Computed values

AM05 predicts that ScTiAl₆ (P4/mmm, no. 123) has a DOS within ~0.2 eV of E_F of 0.368 states/eV per atom.